the reaction Ir(EtCp)(cod)* → Ir(cod)* + (EtCp)* on Ir(111) precovered with 0.6 (EtCp) per nm², 1.61 nm² cell, cod: 1,5-cyclooctadiene
functional: rev-vdW-DF2
remark: this method missed its lab check on clean surfaces' barriers; a lower path, on which other bonds change too, may exist; any barrier to entering the layer is left out; the saddle is mainly another motion than the bond's breaking
energy of the transition state relative to the gas-phase reactant: -0.06 eV

reaction of adsorbed cyclo[C(O)CCHCH₂CCHCHCH₂] with adsorbed O to adsorbed cyclo[C(O)CCHCHCCHCHCH₂] and OH on Rh(211)
functional: rev-vdW-DF2
remark: this method missed its lab check
activation barrier from the separately adsorbed reactants: 1.09 eV

OH-terminated amorphous SiO₂ (4.1 OH nm⁻²), band of the C-C stretch of CH3 bonded to C (mixed with the N-C stretch of CH3 bonded to N; one mode per cell) at the reacting site after the step O-H* + Hf(NEtMe)4 → O-Hf(NEtMe)3* + HNEtMe, A_cell = 1.5 nm²
functional: rev-vdW-DF2
remark: not checked against measurements; one small patch, and a learned potential made the glass; the product may have lower forms
infrared intensity (per cell, field normal to the surface): 42 km/mol

monoclinic HfO2 (P21/c), Zr on Hf's site next to a vacancy of Hf, in the lowest form on its migration path
functional: GGA-PBEsol
remark: a rival form or path lies close; not checked against measurements
lowest principal value of the elastic dipole (positive if it expands the crystal) (charge -4, Fermi level at the valence band top): 6.9 eV
middle principal value of the elastic dipole (positive if it expands the crystal) (charge -4, Fermi level at the valence band top): 8.9 eV
highest principal value of the elastic dipole (positive if it expands the crystal) (charge -4, Fermi level at the valence band top): 24.1 eV